Q: What does B2GP-PLYP-D3(BJ)//ωB97X-D3(BJ) give for the gas-phase dissociative electron attachment e⁻ + TaFCl3 → TaCl3⁻ + F (remark: not checked against measurements; a ground state's spin is unsure)?
A: The thermochemical threshold energy at 0 K is 4.62 eV.

Q: What does RPBE give for Th at the Σ9 (114)[1-10] symmetric tilt grain boundary in fcc Ir (one solute atom per 1.25 nm²) (remark: the same calculation in r2SCAN missed its lab check)?
A: The segregation energy from a substitutional site in bulk Ir (negative if bound) (most stable site) is -3.24 eV.